Simulation summary

monoclinic Be2TeO [Cm, #8] by DFT (LDA) => heat of formation -1.36 eV atom⁻¹
HfAg [P21/m] by r²SCAN+SOC (remark: doubtful: it includes the strain energy of another functional's geometry) => heat of formation 0.10 eV atom⁻¹
rhombohedral LaScP2 [R-3m, #166] by DFT-PBEsol => heat of formation -1.50 eV atom⁻¹
tetragonal V5S4 [I4/m, #87] by DFT-PBEsol => heat of formation -1.06 eV atom⁻¹